First-principles data

Hg3In2 in I-43d, cubic | r2SCAN | atomic volume: 27.8 A^3/atom